Calculated properties

At the r2SCAN level, orthorhombic Ca₂SiTe₄ (Imma, No. 74) (Imma-type order, 62% pairs of dissimilar atoms) (remark: doubtful: it includes the strain energy of another functional's geometry) shows a ΔHf of -0.69 eV per atom. At the PBEsol level, orthorhombic Fe₂CoAl₂Ga₂ (Fmmm, No. 69) shows an average volume per atom of 12.9 Å3/atom.